Calculations on an In atom (with a share of the trapped electrons; neighbours O at 2.16, 2.18 and 2.32 Å; H at 2.12 Å; nearest metal Zn at 2.63 Å; 1.94 Å from the defect) at an O vacancy holding one H (charge -1; as H on metal; the missing O was bonded to 2 In and 1 Zn; nearest metals In at 1.9 Å, Zn at 2.2 Å, In at 2.2 Å, Ga at 3.3 Å and Ga at 3.6 Å) in amorphous-phase InGaZnO₄ with r2SCAN (remark: not checked against measurements; a learned potential made the glass; it may ionize in a larger cell; metals trap two of the electrons, and in HSE06 such forms are almost never as stable as charge +1; includes a lasting rearrangement of the glass; without the cell's charged background, about 0.2 eV higher per unit of positive charge; with the core hole its sign may differ) yield an initial-state In 1s binding energy relative to the average for indium in the defect-free film of 0.15 eV and an initial-state contribution to the In 1s binding energy shift, referenced to the same atom with no defect present of 0.28 eV.
Calculations on gaseous Sn(SiH3) (name: (silyl)tin) with ωB97M-V without VV10//ωB97X-D3(BJ) yield a net dipole moment of 0.93 D.
Calculations on r-TiO₂ (rutile phase) ((101) film, 25% of the mismatch with IrO₂ accommodated elastically, space group P21/c) with r²SCAN+rVV10 (remark: not checked against measurements) yield an O weight at the valence band maximum (VBM) of 0.97 and a Ti-projected weight of the conduction band edge of 0.96.
With ωB97M-V/C-PCM//B3LYP-D4, we obtain for the aqueous cleavage of the Si-O bond of Si(OH)2-O in the ring Si(OH)2O(SiH2O)3 (a cluster model of SiO2) by HF (3 additional explicit water molecules, 1 M etchant, associative mechanism) (remark: this method missed its lab check) a reactant-complex free energy at 25 °C, referenced to the free reactants of 23.8 kJ mol⁻¹, a Gibbs free energy of the first transition state (Si-F bond formation and 2 H transfers) relative to the separated reactants at 25 °C of 63.7 kJ mol⁻¹, a free-energy difference at 25 °C (first intermediate, an adduct, minus separated reactants) of 45.0 kJ mol⁻¹, a Gibbs free energy change from the isolated reactants to the second transition state (hydrogen transfer) at 25 °C of 47.1 kJ mol⁻¹, a ΔG(separated reactants → adduct Int2) at 25 °C of 42.3 kJ mol⁻¹ and a Gibbs free energy of TS3 (Si-O bond cleavage) relative to the separated reactants at 25 °C of 45.3 kJ mol⁻¹.
With r²SCAN+rVV10, we obtain for the etch reaction BaF2(s) + HI(g) → BaFI(g) + HF(g) of bulk crystalline BaF₂ in Fm-3m a ΔE_rxn per atom removed (overall reaction) of 3.60 eV.
With ωB97M-V//ωB97X-D3(BJ), we obtain for the gas-phase electron-impact dissociative ionization CFCl₃ + e⁻ → Cl⁺ + CFCl₂ + 2e⁻ a thermodynamic energy threshold E_thr at 0 K of 16.22 eV.
Calculations on tricarbonyl(2,3-dimethylbutadiene)ruthenium adsorbed on a-HfO₂ (6.7 OH/nm²) (simulation cell cross-section 1.19 nm²) with ωB97M-V//r²SCAN+rVV10 (remark: not checked against measurements; one patch of a glass that a learned potential made) yield an E_ads of the molecule (negative = bound) of -1.18 eV.
With DD-r²SCAN, we obtain for Ga on In's site in bixbyite In2O3 in Ia-3 (on the In site with 6 O neighbours at a mean 2.18 Å, net spin 1 μB at charge +1 and 0 μB at charge 0) (remark: such values missed their lab check) a photon energy of vertical emission on electron capture at charge +1, if radiative of 1.39 eV.
Calculations on the gas-phase dissociation SiF3⁻ → SiF2 + F⁻ with ωB97M-V//ωB97X-D3(BJ) (remark: not checked against measurements) yield a dissociation energy at 0 K of 3.48 eV.
Calculations on Ru(dmbd)(CO)3 adsorbed on Ru(0001) precovered with 7.5 NH per nm² (1.59 nm² cell, dmbd: 2,3-dimethylbutadiene) with rev-vdW-DF2 (remark: this method missed its lab check on clean surfaces; a ligand is bound by another atom than usual; an adsorbed state may be short-lived) yield a ΔE_ads relative to the clean surface (positive = weaker adsorption) of 0.81 eV.
With a collision-limit estimate on r²SCAN-D4//PBE0-D3(BJ) with Lindemann falloff, we obtain for the gas-phase reaction SiCl3CH2CHCH2 → SiCl3CHCHCH2 + H (remark: not checked against measurements) a log k upper limit (base 10, k in s⁻¹) at 300 °C and 100 Pa N₂ of -13.6.
Calculations on the reaction Si-CH3 + H2O → Si-OH + CH4 of one molecule with one Si-CH3 bond in porous carbon-doped oxide (SiCOH) with a methyl-to-silicon ratio of 2:3 (Si₂₇C₁₈O₄₅H₅₄ supercell) (lowest obtained in a survey of bonds of the same type) with PBE0-D3(BJ) on r²SCAN+rVV10 geometries (remark: barely checked against measurements; the glass is a bond-switching model; probably about 0.2 eV too low, to judge by coupled cluster on molecules; includes a lasting rearrangement of the glass) yield a barrier height ΔE‡ relative to the infinitely separated molecule and glass of 1.71 eV.
With PBEsol on rescaled r²SCAN geometries, we obtain for a freestanding 1.7 nm thick membrane with (001) surface orientation, made of orthorhombic Si₂Ti in Fddd (thickness of 8 atomic layers, lattice parameters ordered a < b < c) a N(E_F) of 0.459 states/(eV atom).
Calculations on solid Ga(py)Cl2H (molecular crystal, space group P-1, 4 formula units per primitive cell) with PBE0-D4//rev-vdW-DF2 (remark: the same calculation in rev-vdW-DF2 missed its lab check on differences between like compounds) yield a vibrationless sublimation energy Δ_subE at 0 K of 115.5 kJ mol⁻¹, an enthalpy of sublimation at 298 K, estimated as the static sublimation energy minus 2RT of 110.5 kJ mol⁻¹ and a D4 dispersion contribution to the static sublimation energy of 89.4 kJ mol⁻¹.
With ωB97M-V/SMD//B3LYP-D4, we obtain for the aqueous cleavage of the Y-O bond of Y(OH)F(H2O)-OY(OH)2(H2O) (a cluster model of Y2O3) by HCl (3 further explicit waters, etchant at 1 mol/L, its parts already together, a path on which the metal first binds the new group) (remark: this method missed its lab check; the metal has fewer neighbors than in many solids, so may react far more easily than its film; the metal may hold too few waters; ωB97M-V's barriers on metals are below measured ones; forms with a further bridge, which can be much lower, were left out) a gas-phase electronic contribution to ΔG‡ at 25 °C of 29.8 kJ mol⁻¹, a ΔΔG‡_solv (continuum model, 25 °C) of 11.5 kJ mol⁻¹, a zero-point component ΔE_ZPE of the Gibbs activation energy at 25 °C of 4.0 kJ mol⁻¹, a finite-temperature enthalpy correction to the Gibbs free energy barrier (without ZPVE) at 25 °C of -6.1 kJ mol⁻¹ and a −TΔS‡ at 25 °C of 11.4 kJ mol⁻¹.
With rev-vdW-DF2//PBE0-D3(BJ), we obtain for the gas-phase reaction Al(C2H5)2Cl → AlH(C2H5)Cl + C2H4 (remark: the same calculation in ωB97M-V missed its lab check on main-group barriers) an activation enthalpy of an individual reaction step at 298 K of 117.1 kJ mol⁻¹.
Calculations on an isolated [111] nanowire with a diameter of 0.56 nm, made of cubic Co in Fm3̄m (14 atoms in one repeat length) with PBEsol (remark: not checked against measurements) yield a per-atom excess energy E_exc vs. bulk (0 K) of 1.467 eV/atom and a (E − E_bulk)/A at 0 K (A the nominal surface area) of 3.14 J m⁻².
With HSE06-D3(BJ)//r²SCAN+rVV10, we obtain for the reaction Mo(CO)6 → Mo(CO)5* + CO at a full inhibitor layer of acetic acid (bound by AcOH + NH2* → C2H3O2* + NH3; 4.3 per nm²), less one molecule per cell, on amorphous Si₃N₄, surface groups: 4.3 NH₂/nm² + 4.3 NH/nm² (simulation cell cross-section 1.16 nm²) (remark: not checked against measurements; its edge-sharing tetrahedra may be unusually reactive; one patch of a glass that a learned potential made; the slab has a lower form) a transition-state energy referenced to the reactants at infinite separation of 0.62 eV, a reaction barrier from the adsorbed state of 1.27 eV, a shift of the transition-state energy by the inhibitor, inhibited less uninhibited surface, each at its best site of 0.13 eV, a reaction energy to the adsorbed products, relative to the separated reactants of 0.20 eV and an energy of the separated products relative to the separated reactants of 0.38 eV.
Calculations on a MoS₂(bottom)/WS₂(middle)/MoS₂(top) trilayer in AbA CaC AbA registry (stacking listed bottom to top, anions in uppercase, layers strained to a common in-plane lattice constant) with HSE06-D3(BJ) on r²SCAN+rVV10 geometries (remark: not checked against measurements) yield a dipole potential step (upper vacuum relative to lower vacuum) of 0.0 mV and an out-of-plane dipole moment per unit area P_2D (positive upward) of 0.000 pC/m.
Calculations on a hydroxyl's O at interstitial H (charge -1; with two electrons trapped on metals) in indium gallium oxide (amorphous, 1 In per 1 Ga) with r²SCAN ΔSCF (remark: a learned potential made the glass; some sites may ionize in a larger cell; some sites aren't minima in HSE06; most sites include a lasting rearrangement of the glass; most sites are probably less stable than at charge +1) yield a 1σ scatter in ΔE_B(O 1s) over 16 sites of 0.54 eV.
With B2GP-PLYP-D3(BJ)//ωB97X-D3(BJ), we obtain for the gas-phase dissociative electron attachment e⁻ + NbMe → Nb⁻ + CH3 (remark: not checked against measurements; an atom's spin-orbit lowering may be too small) a thermodynamic energy threshold E_thr at 0 K of 1.87 eV.
Calculations on a 2-atom Au cluster on bare WC(0001), ending in W (lowest flat-lying form) with r²SCAN+rVV10 yield a shortest Au-Au distance in the cluster of 2.91 Å, a nearest-neighbour distance to surface W of 2.68 Å, a Q_Bader of the cluster of -1.05 e, a net Hirshfeld spin moment of the cluster of 0.0 μB and an adhesion energy from a single-point free-cluster reference at the supported geometry (positive if bound) of 6.41 eV.
Calculations on the deprotonation of [PtCl₂(OH)₂(H₂O)₂] to [PtCl₂(OH)₃(H₂O)]⁻ and H⁺ in aqueous solution with PBE0-D3(BJ)/SMD//B3LYP-D4 with 12 explicit outer waters (remark: the same calculation in ωB97M-V/SMD missed its lab check; the method's mean absolute error on like measurements is 2.2 log units) yield a pKa value at 25 °C of 2.0.
Calculations on thermal ALD of Rh on Rh(111) from Rh(hfac)(CO)2, then Zn(C2H5)2 (doses: 10 Pa for 2 s then 100 Pa for 10 s, with 5 s purges, hfac: hexafluoroacetylacetonate) with a mean-field microkinetic model on r²SCAN+rVV10//rev-vdW-DF2 (worse than guessing on published processes) (remark: this model missed its lab check; the model has no sink for the precursor's carbon, so any that stays limits growth; saturation is unsure, as dense layers rebuild the surface; the slab's lower magnetic state isn't used; no growth of Rh, with solid C favoured; that may be false, as this functional puts deposition too far uphill) yield a net Rh gain per ALD cycle at a substrate temperature of 100 °C of 0.00 atoms/nm².